Compound  Symmetry  System  Method  Remark  Result
RbNaCuP  P21/m  neutral Cu vacancy, 32-atom cell  DFT (LDA)  doubtful: the moment doesn't fit the electron count, so bands are partly filled on this k-mesh  calculated maximum gap around the Fermi energy 0.637 eV; calculated HOMO-LUMO gap 0.000 eV
WHfTiS$_{6}$  P312, #149  -  DFT-HSE06  -  net magnetization 0.22 μB per atom
Rb$_{3}$KNa$_{2}$Bi$_{2}$  P3m1, #156  neutral Bi vacancy (site 2 of 2), relative to the pure elements, supercell of 32 atoms  DFT-r2SCAN  doubtful  defect formation energy 3.01 eV
Ti2MoGe2Si4  C222  (001) surface, 6.5 Å film  DFT-HSE06  -  electronic density of states near the Fermi level (within about 0.2 eV) 0.642 states/eV per atom
Sr$_{3}$CaFe$_{4}$O$_{12}$  P4/mmm, #123  -  DFT-r2SCAN  -  lattice parameter a 5.390 Å; lattice parameter c 7.607 Å
Ba$_{2}$PN$_{3}$  P-1, #2  -  DFT-PBEsol  -  ΔH$_{f}$ -1.04 eV atom⁻¹
CaPd$_{2}$GeSi  I4mm, #107  Si-site Al, 1 out of 5  r2SCAN+SOC  doubtful: it includes the strain energy of another functional's geometry  substitution energy 0.07 eV
ZrNbFe$_{2}$P$_{2}$  Pmn2$_{1}$, #31  -  HISS  -  average volume per atom 12.8 Å^3/atom
ZrSe$_{2}$I$_{2}$  C2/m, #12  two-dimensional crystal, thickness of 2 layers  DFT (LDA)  -  valence band maximum below the vacuum level 5.89 eV
CaPtAs (110) surface  Pmc2$_{1}$, #26  11.7 Å thick film  DFT-HSE06  -  valence band maximum below the vacuum level 4.06 eV
ZnNbF$_{6}$  P312, #149  neutral H interstitial defect, periodic cell with 24 atoms  TM  -  electronic density of states near the Fermi level (within about 0.4 eV) 0.764 states/eV per atom
BaSrNi$_{2}$Pb$_{6}$  Amm2, #38  -  PET-OMat-S (machine-learned potential)  -  bulk modulus 45 GPa